DFT results

compound & space group & case & method & remark & result \\
\hline
a-GaZnO (Ga:Zn = 1:2) & - & O atom (bonded to 4 Zn; 2.96 Å from the defect) at an O vacancy holding one H (charge +1; as H on metal; the missing O was bonded to 1 Ga and 2 Zn; nearest metals Ga at 1.7 Å, Zn at 2.0 Å, Zn at 2.1 Å, Ga at 3.0 Å and Zn at 3.4 Å) & DFT-r2SCAN & such values missed their lab check; a learned potential made the glass & quadrupole coupling C_Q of ¹⁷O -1.54 MHz; field-gradient asymmetry η 0.55 \\
In on As's site near the interface of HfO2 on In-terminated InAs(001) & - & 1.1 Å into the InAs from interface 2, the lower cation-terminated (001) face of InAs against HfO2, at a site bonded to 4 In & DFT-HSE06 & one site in one model; its depth differs with its charge; this method missed its lab check & isotropic In-115 hyperfine coupling of the atom with the most spin (charge state +1) -73.6 MHz \\
4H-SiC & P63mc, hexagonal & complex of Sc at the Si position and vanadium at the Si position, 4H polytype, charge -1, spin 1/2, on the quasi-cubic site of Si and the quasi-cubic site of Si, about C1 symmetry, nucleus: Si with 4 C at 1.83 to 1.91 Å, 3.09 Å from the atom with the most spin & r²SCAN on HSE06 geometries & the isotropic part lacks core polarization & isotropic ²⁹Si hyperfine coupling a -40.7 MHz; axial ²⁹Si hyperfine coupling b (A∥ = a + 2b) -1.71 MHz \\
a-InZnO (In:Zn = 2:1) & - & O atom (bonded to 1 In and 3 Zn; 3.41 Å from the defect) at interstitial H (charge -1; as H on metal; nearest metals Zn at 1.7 Å, In at 1.9 Å, In at 2.7 Å, In at 3.1 Å and In at 3.2 Å) & LAK on r²SCAN geometries & such values missed their lab check; a learned potential made the glass; usually not the lowest form at this charge & quadrupole coupling C_Q of ¹⁷O 1.89 MHz \\
a-CaMgSi2O6 & - & reaction Ca-O + H2 → Ca-H + H-O of one molecule with one Ca-O bond, at one 2.45 Å bond picked for a low product, with the attacked Ca bonded to 5 O, and the leaving O to 1 Si, 1 Mg and 1 Ca at angles of 98° and 137° to the bond, before the molecule comes & r²SCAN+rVV10 & a learned potential made the glass & Bader charge of the attacked Ca 1.66 e; Bader charge of the leaving O -1.62 e \\
gas-phase dissociation FeCpMe(CO)2⁺ → FeCp(CO)2⁺ + CH3 & - & - & ωB97M-V//ωB97X-D3(BJ) & not checked against measurements & dissociation energy at 0 K 1.41 eV \\
MgO & - & complex of Sc at the Mg position and an O-site vacancy (Sc_{Mg}–V_{O}), charge 0, spin 1/2, about C2v symmetry, nucleus: O with 6 Mg at 2.09 to 2.13 Å, 3.61 Å from the atom with the most spin, mean of 4 alike & PBEsol on HSE06 geometries & - & isotropic ¹⁷O hyperfine coupling a -14.2 MHz; axial ¹⁷O hyperfine coupling b (A∥ = a + 2b) -1.32 MHz; quadrupole coupling eQVzz/h of ¹⁷O -0.09 MHz; net spin on the atom (in its Voronoi cell) 0.011 electrons \\
baddeleyite (ZrO2) & - & complex of Al at the Zr position and C at the O position (Al_{Zr}–C_{O}), charge 0, spin 1/2, on the O site with 3 Zr at a mean 2.09 Å, about C1 symmetry, nucleus: Zr with 7 O at 2.03 to 2.34 Å, 3.31 Å from the atom with the most spin & r²SCAN on HSE06 geometries & this charge is never the stable one; the isotropic part is numerically unsure by about 3 MHz; the isotropic part lacks core polarization; in a test radical the isotropic part was over 25% off the all-electron value & isotropic ⁹¹Zr hyperfine coupling a -7.82 MHz \\
a-InGaZnO (In:Ga:Zn = 2:3:1) & - & O atom (bonded to 1 In, 1 Ga and 1 Zn; 2.85 Å from the defect) at an O vacancy (charge 0; the missing O was bonded to 2 Ga and 1 Zn; nearest metals Ga at 1.5 Å, Zn at 1.8 Å, In at 2.5 Å, Ga at 3.0 Å and Zn at 3.2 Å) & HSE06 on r²SCAN geometries & such values missed their lab check; a learned potential made the glass & quadrupole coupling C_Q of ¹⁷O 6.04 MHz \\
GaN(10-10), with one NH2 on each top Ga and one H on each top N & - & reaction N-H* + InMe3 → N-InMe2* + CH4 (first ligand exchange), 0.99 nm² cell & rev-vdW-DF2//r²SCAN+rVV10 & r2SCAN+rVV10 missed its lab check on barriers; a lower path may exist & activation barrier (from the adsorbed state) 1.38 eV; transition-state energy (relative to the separated reactants) 0.48 eV; reverse barrier (from the adsorbed products) 1.63 eV; overall barrier (largest rise from any state to a later one, desorption included) 1.38 eV \\
reaction Ir(EtCp)(chd)* + O* → Ir(cyclo[CH2CHCHCHCHCH])(EtCp)* + OH* on Ir(111) precovered with 5.0 O per nm² & - & 1.61 nm² cell, chd: 1,3-cyclohexadiene & rev-vdW-DF2 & this method missed its lab check on clean surfaces' barriers; the clean surface's cell may differ in width & energy of the transition state less that on the clean surface, both relative to the gas 0.16 eV \\
ZrB2 & P6/mmm & Li migration by the vacancy mechanism, on Zr's site, paired with a vacancy of Zr & PBEsol on r²SCAN geometries & not checked against measurements; a lower, disordered structure isn't counted; activation energies built on it missed their lab check & migration barrier (within the (001) plane) 4.57 eV; upper bound on the migration barrier (in all three dimensions) 8.25 eV; top of the highest hop in which the guest moves (above the lowest guest-vacancy pair) 1.30 eV \\